First-principles data

## simple cubic Sb
PBE results
single-crystal elastic constant C44: 10.63 GPa